First-principles data

At the MACE-MPA-0 (machine-learned potential) level, Hg2Sn2SeTe3 (P4/mmm) shows a formation enthalpy of -0.2 eV per atom.

According to HSEsol, Mo1 O6 S1 (P4/mbm) has a calculated E<sub>g</sub>^dir of 0.801 eV.